* VHf2WC4 (Pmmm): rSCAN density of states within about 0.2 eV of the Fermi level 0.413 states/eV per atom